With rev-vdW-DF2, we obtain for SiH(NMe2)3 adsorbed on bare cubic TaN(100), distorted (intact molecule, surface coverage 0.65 nm^-2) (remark: the thin slab distorts; the surface is metastable, as it has a lower form) a shortest bond from adsorbate N to surface Ta of 2.30 Å.